{"compound": "fergusonite NbYO4", "system": "ruthenium substituting for yttrium, 1 of 4 replaced", "method": "PBEsol+SOC", "net spin magnetization integrated over the cell [μ_B]": 4.959, "highest spin moment of any atom [μ_B]": 3.642, "largest orbital moment magnitude on any atom [μ_B]": 0.044}
{"compound": "chalcopyrite AlAgTe2", "system": "yttrium substituting for silver, 1 of 10 replaced", "method": "SCAN+rVV10", "remark": "doubtful: the moment doesn't fit the electron count, so bands are partly filled on this k-mesh", "net spin magnetization integrated over the cell [μ_B]": 1.75, "highest spin moment of any atom [μ_B]": 0.548}